Computed values

Task: estimate the DFT-PBEsol result for ScPt$_{2}$Ag (No. 123).
Answer: density of states within about 0.2 eV of the Fermi level 0.168 states/eV per atom, mean Fermi velocity 5.113 10⁵ m/s, shear modulus (Hill average) 78.86 GPa, Young's modulus (Hill average) 207.1 GPa, elastic constant C11 256.2 GPa and elastic constant C12 144.3 GPa

Q: What does DFT (LDA) give for HfVRuNi (No. 99)?
A: The density of states within about 0.2 eV of the Fermi level is 1.093 states/eV per atom and the mean Fermi velocity is 2.249 10⁵ m/s.

Task: estimate the DFT (LDA) result for MnCo (Pm-3m).
Answer: density of states within about 0.2 eV of the Fermi level 1.085 states/eV per atom, mean Fermi velocity 2.745 10⁵ m/s, spin polarisation near the Fermi level 81.43 % and largest spin moment on one atom 2.543 μB

Q: What does DFT-r2SCAN give for Ti$_{4}$SiC$_{2}$N$_{3}$ (No. 160)?
A: The density of states within about 0.2 eV of the Fermi level is 0.364 states/eV per atom.

Q: What does HSE12s give for CoPd$_{2}$PtTe$_{6}$ (No. 148) (P = 1.5 GPa)?
A: The density of states within about 0.2 eV of the Fermi level is 0.332 states/eV per atom.

Task: estimate the DFT-PBEsol result for ScPt$_{3}$Ge (No. 99).
Answer: density of states within about 0.2 eV of the Fermi level 0.366 states/eV per atom, shear modulus (Hill average) 47.93 GPa, Young's modulus (Hill average) 129.4 GPa, elastic constant C11 213.3 GPa, elastic constant C12 122.3 GPa and elastic constant C13 97.28 GPa

Q: What does HSE12s give for Mo$_{8}$Cr (No. 139) (under biaxial strain of -1% in the (001) plane)?
A: The density of states within about 0.2 eV of the Fermi level is 0.440 states/eV per atom.

Q: What does DFT (LDA) give for ZrAgGe$_{2}$ (No. 129) (remark: doubtful)?
A: The density of states within about 0.2 eV of the Fermi level is 0.439 states/eV per atom.

Task: estimate the r2SCAN+SOC result for TiRh4Zn2Ge (P4/mmm) (-1% biaxial strain in the (001) plane).
Answer: density of states within about 0.2 eV of the Fermi level 0.259 states/eV per atom

Task: estimate the WC result for CaScAu$_{2}$Ge$_{2}$ (No. 164).
Answer: density of states within about 0.2 eV of the Fermi level 0.464 states/eV per atom

Q: What does TM give for Ni3P2 (P-4m2) (+3% uniaxial strain along [100])?
A: The density of states within about 0.2 eV of the Fermi level is 0.760 states/eV per atom.

Q: What does DFT-PBEsol give for TiTlBr$_{6}$ (No. 148) (with the lattice vectors of TiInBr$_{6}$)?
A: The density of states within about 0.2 eV of the Fermi level is 0.395 states/eV per atom.

Q: What does DFT-r2SCAN give for BaMgNi$_{5}$P$_{2}$ (No. 123)?
A: The density of states within about 0.2 eV of the Fermi level is 0.625 states/eV per atom.

Task: estimate the r2SCAN+SOC result for TiFe2AlO6 (P4/mmm).
Answer: density of states within about 0.2 eV of the Fermi level 0.540 states/eV per atom, largest spin moment on one atom 3.040 μB and largest orbital moment on one atom, in size 0.035 μB

Q: What does r2SCAN+SOC give for W$_{3}$Au (No. 223) (uniaxially strained by -0.8% along [111]) (remark: doubtful)?
A: The density of states within about 0.2 eV of the Fermi level is 0.643 states/eV per atom.

Q: What does HISS give for CaRh$_{3}$Ge$_{2}$ (No. 191) (remark: doubtful: differences from other cells or methods may come from unequal k-meshes, smearings or other settings)?
A: The density of states within about 0.2 eV of the Fermi level is 0.282 states/eV per atom.

Q: What does DFT-HSE06 give for CdMoN2 (P63mc) (-0.5% uniaxial strain along [0001])?
A: The density of states within about 0.2 eV of the Fermi level is 0.089 states/eV per atom.

Q: What does HISS give for Ru2PtAgAl6 (Amm2)?
A: The density of states within about 0.2 eV of the Fermi level is 0.106 states/eV per atom.

Q: What does DFT-PBEsol give for LaCuGe (No. 187) (with the lattice vectors of UCuGe)?
A: The density of states within about 0.2 eV of the Fermi level is 0.612 states/eV per atom and the mean Fermi velocity is 3.320 10⁵ m/s.

Q: What does rev-vdW-DF2 give for LaZn$_{2}$GaAl (No. 44)?
A: The density of states within about 0.2 eV of the Fermi level is 0.301 states/eV per atom.

Q: What does DFT-HSE06 give for Ta5Fe4Cu (P4/mmm)?
A: The density of states within about 0.2 eV of the Fermi level is 0.544 states/eV per atom, the spin polarisation near the Fermi level is 15.17 % and the largest spin moment on one atom is 2.539 μB.

Q: What does MS2 give for Ge$_{2}$MoTe$_{4}$ (No. 12)?
A: The density of states within about 0.2 eV of the Fermi level is 0.329 states/eV per atom.

Task: estimate the DFT-HSE06 result for Sc$_{3}$Ga (No. 71).
Answer: density of states within about 0.2 eV of the Fermi level 0.614 states/eV per atom and mean Fermi velocity 3.934 10⁵ m/s

Q: What does DFT-PBEsol give for YScTi$_{2}$V$_{2}$Ir$_{4}$ (No. 21)?
A: The density of states within about 0.2 eV of the Fermi level is 0.758 states/eV per atom.

Task: estimate the DFT-r2SCAN result for Au$_{5}$Al$_{2}$ (No. 139) (P = 2.5 GPa).
Answer: density of states within about 0.2 eV of the Fermi level 0.252 states/eV per atom

Task: estimate the AM05 result for face-centered cubic gold (under biaxial strain of +0.75% in the (111) plane).
Answer: density of states within about 0.2 eV of the Fermi level 0.291 states/eV per atom and mean Fermi velocity 13.24 10⁵ m/s

Q: What does WC give for TaMnIrNi (No. 47) (with the lattice vectors of VMnIrNi)?
A: The density of states within about 0.2 eV of the Fermi level is 0.685 states/eV per atom, the mean Fermi velocity is 3.743 10⁵ m/s, the spin polarisation near the Fermi level is 3.89 %, the largest spin moment on one atom is 1.283 μB, the magnetocrystalline anisotropy (positive for an easy axis) is -0.166 meV/atom and the magnetocrystalline anisotropy per volume (positive for an easy axis) is -2.184 MJ/m³.

Q: What does r2SCAN-L give for YbPd$_{2}$ (No. 227)?
A: The density of states within about 0.2 eV of the Fermi level is 0.572 states/eV per atom.

Task: estimate the DFT-r2SCAN result for ordered In$_{0.5}$Ga$_{0.5}$As$_{0.5}$Sb$_{0.5}$ (No. 123).
Answer: density of states within about 0.2 eV of the Fermi level 0.545 states/eV per atom and mean Fermi velocity 8.186 10⁵ m/s

Q: What does optB88-vdW give for ReIr$_{3}$ (No. 194) (remark: doubtful)?
A: The density of states within about 0.2 eV of the Fermi level is 0.799 states/eV per atom.

Q: What does DFT-PBEsol give for TaWMo$_{2}$C$_{4}$ (No. 156) (under biaxial strain of +1% in the (0001) plane)?
A: The density of states within about 0.2 eV of the Fermi level is 0.340 states/eV per atom, the energy relative to the unstrained cell is 5.009 meV/atom and the mean in-plane stress, positive in tension is 7.650 GPa.

Task: estimate the rev-vdW-DF2 result for zirconium ditelluride (No. 166).
Answer: density of states within about 0.2 eV of the Fermi level 0.324 states/eV per atom and mean Fermi velocity 5.031 10⁵ m/s